sodium indium oxide NaInO₂ [R-3m]; r2SCAN; bulk modulus: 106 GPa
Nd-Cu-In compound Nd₁₁Cu₄In₉ [Cmmm]; r2SCAN; formation energy: -0.53 eV/atom
α-MnF₄; r²SCAN+U; shear modulus: 19 GPa; Young's modulus: 47 GPa
Na5GaGe2 [Ibam], (101) surface; r2SCAN; surface energy: 0.28 J/m2